Simulation summary

## α-quartz silicon(IV) oxide (#154), Ge_Si–Sn_Si complex, q = 0
DFT (r2SCAN) results
remark: such values missed their lab check
initial-state O 1s binding-energy shift from the perfect crystal (one atom 0.8 Å from the defect's centre): 0.33 eV
initial-state O 1s binding-energy shift from the perfect crystal (one atom 2.3 Å from the defect's centre): 0.29 eV
initial-state O 1s binding-energy shift from the perfect crystal (one atom 2.5 Å from the defect's centre): 0.05 eV
initial-state O 1s binding-energy shift from the perfect crystal (one atom 2.8 Å from the defect's centre): 0.20 eV
initial-state O 1s binding-energy shift from the perfect crystal (one atom 3.0 Å from the defect's centre, the lower in value of 2 sorts there): 0.01 eV
initial-state O 1s binding-energy shift from the perfect crystal (one atom 3.0 Å from the defect's centre, the higher in value of 2 sorts there): 0.22 eV